Relaxed structures from a DFT study of an SnS-type monolayer of PbGeS2 (Ge and S above, Pb and S below)

They can include metastable forms, forms that only their symmetry keeps from distorting, and reference structures, such as a clean host or a free molecule. Many lattices were held, and may come from another functional.

A free-standing sheet (1 Ge, 1 Pb and 2 S atoms), relaxed in r2SCAN+rVV10 with the lattice free:
4
Lattice="4.3608 0 0 0 3.888 0 0 0 17" pbc="T T F"
Pb 2.509 1.944 7.117
S 0.085 0 7.523
S 2.069 1.944 9.728
Ge 0.491 0 9.884

A free-standing sheet (1 Ge, 1 Pb and 2 S atoms), relaxed in r2SCAN+rVV10:
4
Lattice="4.3608 0 0 0 3.888 0 0 0 17" pbc="T T F"
Pb 2.379 1.944 7.174
S 0.198 0 7.479
Ge 0.198 0 9.817
S 2.379 1.944 9.779

A free-standing sheet (1 Ge, 1 Pb and 2 S atoms), relaxed in r2SCAN+rVV10:
4
Lattice="4.3608 0 0 0 3.888 0 0 0 17" pbc="T T F"
Pb 2.509 1.944 7.117
S 0.085 0 7.523
S 2.069 1.944 9.727
Ge 0.49 0 9.883

A free-standing sheet (1 Ge, 1 Pb and 2 S atoms), relaxed in r2SCAN+rVV10:
4
Lattice="4.3608 0 0 0 3.888 0 0 0 17" pbc="T T F"
S 0.946 0 6.971
Pb 2.698 1.944 7.641
Ge 0.134 0 9.299
S 1.375 1.944 10.089

A free-standing sheet (1 Ge, 1 Pb and 2 S atoms), relaxed in r2SCAN+rVV10 with the lattice free:
4
Lattice="4.0434 0 0 0 4.0434 0 0 0 17" pbc="T T F"
Pb 2.205 2.022 7.123
S 0.184 0 7.512
S 2.205 2.022 9.754
Ge 0.184 0 9.861

A free-standing sheet (1 Ge, 1 Pb and 2 S atoms), relaxed in r2SCAN+rVV10 with the lattice free:
4
Lattice="4.0953 0.0235 0 0.0235 4.0953 0 0 0 17" pbc="T T F"
Pb 2.276 2.091 7.126
S 0.157 4.044 7.506
S 2.081 1.895 9.751
Ge 0.373 0.188 9.866

A free-standing sheet (1 Ge, 1 Pb and 2 S atoms), relaxed in r2SCAN+rVV10:
4
Lattice="4.3608 0 0 0 3.888 0 0 0 17" pbc="T T F"
Pb 2.379 1.976 7.156
S 0.198 3.839 7.496
Ge 0.198 0.243 9.839
S 2.379 1.718 9.759

A free-standing sheet (1 Ge, 1 Pb and 2 S atoms), relaxed in r2SCAN+rVV10 while held at one point of the path of reversal:
4
Lattice="4.3608 0 0 0 3.888 0 0 0 17" pbc="T T F"
Pb 2.191 1.944 7.135
S 0.195 0 7.502
S 2.312 1.944 9.759
Ge 0.455 0 9.853

A free-standing sheet (1 Ge, 1 Pb and 2 S atoms), relaxed in r2SCAN+rVV10 while held at one point of the path of reversal:
4
Lattice="4.3608 0 0 0 3.888 0 0 0 17" pbc="T T F"
Pb 2.277 1.925 7.133
S 0.186 0.032 7.478
S 2.295 2.102 9.749
Ge 0.395 3.717 9.83

A free-standing sheet (1 Ge, 1 Pb and 2 S atoms), relaxed in r2SCAN+rVV10:
4
Lattice="4.3608 0 0 0 3.888 0 0 0 17" pbc="T T F"
Pb 2.247 1.944 7.117
S 0.311 0 7.522
S 2.689 1.944 9.727
Ge 4.268 0 9.883

A free-standing sheet (1 Ge, 1 Pb and 2 S atoms), relaxed in r2SCAN with the lattice free:
4
Lattice="4.4393 0 0 0 3.8903 0 0 0 17" pbc="T T F"
Pb 2.587 1.945 7.064
S 0.074 0 7.456
S 2.079 1.945 9.664
Ge 0.506 0 9.815

A free-standing sheet (1 Ge, 1 Pb and 2 S atoms), relaxed in r2SCAN:
4
Lattice="4.4393 0 0 0 3.8903 0 0 0 17" pbc="T T F"
Pb 2.421 1.945 7.189
S 0.202 0 7.466
Ge 0.202 0 9.8
S 2.421 1.945 9.786

A free-standing sheet (1 Ge, 1 Pb and 2 S atoms), relaxed in r2SCAN:
4
Lattice="4.4393 0 0 0 3.8903 0 0 0 17" pbc="T T F"
Pb 2.587 1.945 7.125
S 0.074 0 7.516
S 2.08 1.945 9.725
Ge 0.506 0 9.875

A free-standing sheet (1 Ge, 1 Pb and 2 S atoms), relaxed in r2SCAN:
4
Lattice="4.4393 0 0 0 3.8903 0 0 0 17" pbc="T T F"
S 0.982 0 6.978
Pb 2.732 1.945 7.66
Ge 0.149 0 9.278
S 1.383 1.945 10.085

A free-standing sheet (1 Ge, 1 Pb and 2 S atoms), relaxed in r2SCAN with the lattice free:
4
Lattice="4.0654 0 0 0 4.0654 0 0 0 17" pbc="T T F"
Pb 2.218 2.033 7.133
S 0.185 0 7.499
Ge 0.185 0 9.848
S 2.218 2.033 9.761

A free-standing sheet (1 Ge, 1 Pb and 2 S atoms), relaxed in r2SCAN with the lattice free:
4
Lattice="4.124 0.0258 0 0.0258 4.124 0 0 0 17" pbc="T T F"
Pb 2.303 2.116 7.136
S 0.159 4.071 7.493
S 2.084 1.897 9.756
Ge 0.38 0.194 9.855

A free-standing sheet (1 Ge, 1 Pb and 2 S atoms), relaxed in r2SCAN:
4
Lattice="4.4393 0 0 0 3.8903 0 0 0 17" pbc="T T F"
Pb 2.421 1.989 7.174
S 0.202 3.846 7.482
Ge 0.202 0.251 9.82
S 2.421 1.695 9.765

A free-standing sheet (1 Ge, 1 Pb and 2 S atoms), relaxed in r2SCAN while held at one point of the path of reversal:
4
Lattice="4.4393 0 0 0 3.8903 0 0 0 17" pbc="T T F"
Pb 2.131 1.945 7.118
S 0.211 0 7.514
S 2.369 1.945 9.744
Ge 0.536 0 9.866

A free-standing sheet (1 Ge, 1 Pb and 2 S atoms), relaxed in r2SCAN while held at one point of the path of reversal:
4
Lattice="4.4393 0 0 0 3.8903 0 0 0 17" pbc="T T F"
Pb 2.183 1.936 7.12
S 0.213 0.018 7.486
S 2.356 2.075 9.742
Ge 0.494 3.752 9.842

A free-standing sheet (1 Ge, 1 Pb and 2 S atoms), relaxed in r2SCAN:
4
Lattice="4.4393 0 0 0 3.8903 0 0 0 17" pbc="T T F"
Pb 2.254 1.945 7.125
S 0.328 0 7.516
S 2.764 1.945 9.725
Ge 4.339 0 9.875

A free-standing sheet (1 Ge, 1 Pb and 2 S atoms), relaxed in PBEsol with the lattice free:
4
Lattice="4.2023 0 0 0 3.9319 0 0 0 17" pbc="T T F"
Pb 2.353 1.966 7.092
S 0.122 0 7.408
S 2.052 1.966 9.719
Ge 0.44 0 9.781

A free-standing sheet (1 Ge, 1 Pb and 2 S atoms), relaxed in PBEsol:
4
Lattice="4.2023 0 0 0 3.9319 0 0 0 17" pbc="T T F"
Pb 2.292 1.966 7.188
S 0.191 0 7.451
Ge 0.191 0 9.807
S 2.292 1.966 9.807

A free-standing sheet (1 Ge, 1 Pb and 2 S atoms), relaxed in PBEsol:
4
Lattice="4.2023 0 0 0 3.9319 0 0 0 17" pbc="T T F"
Pb 2.353 1.966 7.155
S 0.121 0 7.472
Ge 0.44 0 9.845
S 2.051 1.966 9.781

A free-standing sheet (1 Ge, 1 Pb and 2 S atoms), relaxed in PBEsol:
4
Lattice="4.2023 0 0 0 3.9319 0 0 0 17" pbc="T T F"
S 0.883 0 6.962
Pb 2.616 1.966 7.62
Ge 0.108 0 9.333
S 1.36 1.966 10.086

A free-standing sheet (1 Ge, 1 Pb and 2 S atoms), relaxed in PBEsol with the lattice free:
4
Lattice="4.0162 0 0 0 4.0162 0 0 0 17" pbc="T T F"
Pb 2.191 2.008 7.158
S 0.183 0 7.471
Ge 0.183 0 9.831
S 2.191 2.008 9.793

A free-standing sheet (1 Ge, 1 Pb and 2 S atoms), relaxed in PBEsol with the lattice free:
4
Lattice="4.0559 0.024 0 0.024 4.0559 0 0 0 17" pbc="T T F"
Pb 2.245 2.062 7.161
S 0.167 4.016 7.464
Ge 0.347 0.164 9.836
S 2.082 1.898 9.793

A free-standing sheet (1 Ge, 1 Pb and 2 S atoms), relaxed in PBEsol:
4
Lattice="4.2023 0 0 0 3.9319 0 0 0 17" pbc="T T F"
Pb 2.292 1.988 7.173
S 0.191 3.888 7.461
Ge 0.191 0.214 9.824
S 2.292 1.774 9.795

A free-standing sheet (1 Ge, 1 Pb and 2 S atoms), relaxed in PBEsol while held at one point of the path of reversal:
4
Lattice="4.2023 0 0 0 3.9319 0 0 0 17" pbc="T T F"
Pb 2.281 1.966 7.176
S 0.16 0 7.455
Ge 0.356 0 9.82
S 2.17 1.966 9.802

A free-standing sheet (1 Ge, 1 Pb and 2 S atoms), relaxed in PBEsol while held at one point of the path of reversal:
4
Lattice="4.2023 0 0 0 3.9319 0 0 0 17" pbc="T T F"
Pb 2.296 1.956 7.154
S 0.156 0.027 7.438
S 2.166 2.078 9.781
Ge 0.348 3.803 9.806

A free-standing sheet (1 Ge, 1 Pb and 2 S atoms), relaxed in PBEsol:
4
Lattice="4.2023 0 0 0 3.9319 0 0 0 17" pbc="T T F"
Pb 2.231 1.966 7.156
S 0.26 0 7.471
Ge 4.144 0 9.844
S 2.533 1.966 9.782

A free-standing sheet (1 Ge, 1 Pb and 2 S atoms), relaxed in LDA with the lattice free:
4
Lattice="4.1404 0 0 0 3.8957 0 0 0 17" pbc="T T F"
Pb 2.31 1.948 7.078
S 0.118 0 7.434
S 2.038 1.948 9.697
Ge 0.428 0 9.791

A free-standing sheet (1 Ge, 1 Pb and 2 S atoms), relaxed in LDA:
4
Lattice="4.1404 0 0 0 3.8957 0 0 0 17" pbc="T T F"
Pb 2.258 1.948 7.176
S 0.188 0 7.477
Ge 0.188 0 9.821
S 2.258 1.948 9.789

A free-standing sheet (1 Ge, 1 Pb and 2 S atoms), relaxed in LDA:
4
Lattice="4.1404 0 0 0 3.8957 0 0 0 17" pbc="T T F"
Pb 2.31 1.948 7.143
S 0.118 0 7.5
S 2.038 1.948 9.763
Ge 0.428 0 9.857

A free-standing sheet (1 Ge, 1 Pb and 2 S atoms), relaxed in LDA:
4
Lattice="4.1404 0 0 0 3.8957 0 0 0 17" pbc="T T F"
S 0.859 0 6.972
Pb 2.592 1.948 7.611
Ge 0.09 0 9.344
S 1.352 1.948 10.073

A free-standing sheet (1 Ge, 1 Pb and 2 S atoms), relaxed in LDA with the lattice free:
4
Lattice="3.9743 0 0 0 3.9743 0 0 0 17" pbc="T T F"
Pb 2.168 1.987 7.145
S 0.181 0 7.5
Ge 0.181 0 9.846
S 2.168 1.987 9.772

A free-standing sheet (1 Ge, 1 Pb and 2 S atoms), relaxed in LDA with the lattice free:
4
Lattice="4.0086 0.0214 0 0.0214 4.0086 0 0 0 17" pbc="T T F"
Pb 2.214 2.033 7.149
S 0.161 3.967 7.493
Ge 0.338 0.157 9.848
S 2.067 1.886 9.773

A free-standing sheet (1 Ge, 1 Pb and 2 S atoms), relaxed in LDA:
4
Lattice="4.1404 0 0 0 3.8957 0 0 0 17" pbc="T T F"
Pb 2.258 1.965 7.16
S 0.188 3.848 7.489
Ge 0.188 0.204 9.838
S 2.258 1.774 9.776

A free-standing sheet (1 Ge, 1 Pb and 2 S atoms), relaxed in LDA while held at one point of the path of reversal:
4
Lattice="4.1404 0 0 0 3.8957 0 0 0 17" pbc="T T F"
Pb 2.26 1.948 7.165
S 0.154 0 7.482
Ge 0.345 0 9.833
S 2.133 1.948 9.784

A free-standing sheet (1 Ge, 1 Pb and 2 S atoms), relaxed in LDA while held at one point of the path of reversal:
4
Lattice="4.1404 0 0 0 3.8957 0 0 0 17" pbc="T T F"
Pb 2.268 1.942 7.141
S 0.151 0.026 7.465
S 2.132 2.035 9.761
Ge 0.342 3.789 9.818

A free-standing sheet (1 Ge, 1 Pb and 2 S atoms), relaxed in LDA:
4
Lattice="4.1404 0 0 0 3.8957 0 0 0 17" pbc="T T F"
Pb 2.207 1.948 7.144
S 0.258 0 7.5
S 2.479 1.948 9.763
Ge 4.089 0 9.856

A free-standing sheet (4 Ge, 4 Pb and 8 S atoms), loosely relaxed in r2SCAN+rVV10:
16
Lattice="8.7215 0 0 0 7.7759 0 0 0 17" pbc="T T F"
Pb 2.537 1.988 7.159
Pb 6.82 1.988 7.16
Pb 2.46 5.876 7.159
Pb 6.899 5.875 7.158
S 4.679 0.111 7.458
S 4.676 3.869 7.458
S 0.318 3.999 7.459
S 0.315 7.757 7.457
Ge 0.316 0.297 9.836
S 2.109 1.99 9.783
S 7.245 1.991 9.784
Ge 0.318 3.683 9.838
Ge 4.677 4.187 9.837
S 2.885 5.88 9.784
S 6.47 5.879 9.782
Ge 4.679 7.573 9.837

A free-standing sheet (4 Ge, 4 Pb and 8 S atoms), loosely relaxed in r2SCAN+rVV10:
16
Lattice="8.7215 0 0 0 7.7759 0 0 0 17" pbc="T T F"
Pb 6.695 1.843 7.088
Pb 2.334 5.731 7.088
Pb 2.36 1.859 7.155
Pb 6.72 5.747 7.155
S 0.2 0.052 7.439
S 4.561 3.94 7.439
S 0.398 3.772 7.526
S 4.759 7.66 7.526
S 6.668 2.205 9.701
S 2.307 6.093 9.701
S 2.918 1.867 9.776
Ge 4.64 3.613 9.814
S 7.279 5.755 9.776
Ge 0.279 7.501 9.814
Ge 8.591 3.741 9.897
Ge 4.23 7.629 9.897
